monoclinic CuAl (001)/tetragonal PrOI (001) | r2SCAN+rVV10 (remark: this method failed a lab check: work of separation) | work of separation: 0.39 J/m^2
α-Al (110)/cubic Ag₂O (110) | r2SCAN+rVV10 (remark: this method failed a lab check: work of separation) | work of separation: 5.33 J/m^2
cubic Ir₃Ge₇ (100)/L12 VRh₃ (100) | r2SCAN+rVV10 | work of separation: 3.93 J/m^2 | minimum interfacial distance: 2.36 Å | work function difference (film minus the substrate): -0.37 eV
cubic La (111)/tetragonal TiSb₂ (112) | r2SCAN+rVV10 | work of separation: 2.44 J/m^2 | minimum interfacial distance: 3.09 Å | work function difference (film minus the substrate): -1.31 eV
tetragonal ZrS (001)/trigonal PtS₂ (0001) | r2SCAN+rVV10 (remark: this method failed a lab check: work of separation) | work of separation: 0.60 J/m^2
interface between Cd (0001) and In₂O₃ (110) (bixbyite structure) | r2SCAN+rVV10 (remark: this method failed a lab check: a work of adhesion's change between two substrates) | work of separation: 1.05 J/m^2 | adhesion energy W_ad (capped at twice the metal's surface energy): 0.92 J/m^2 | contact angle: 0 deg
Pm-3m YPd3(110) on Pm-3m Po(110) | r2SCAN+rVV10 | work of separation: 2.27 J/m^2 | minimum interfacial distance: 2.71 Å | work function difference (film minus the substrate): -0.15 eV
orthorhombic NiGe (101)/tetragonal MnO₂ (110) | r2SCAN+rVV10 (remark: this method failed a lab check: work of separation) | work of separation: 2.11 J/m^2
tetragonal Ti₅Si₄ (100)/hexagonal InGaO₃ (101̄0) | r2SCAN+rVV10 (remark: this method failed a lab check: work of separation) | work of separation: 2.59 J/m^2
tetragonal LaCuOS (102)/cubic AlP (100) | r2SCAN+rVV10 | work of separation: 1.35 J/m^2 | minimum interfacial distance: 1.76 Å | dipole potential step across the interface: -1.45 eV
hexagonal Tc (101̄0)/cubic PbS (100) | r2SCAN+rVV10 (remark: this method failed a lab check: work of separation) | work of separation: 2.26 J/m^2
P21/m MoTe2(001) on Pnma Ni2Si(100) | r2SCAN+rVV10 | work of separation: 1.31 J/m^2 | minimum interfacial distance: 2.32 Å | work function difference (film minus the substrate): 0.02 eV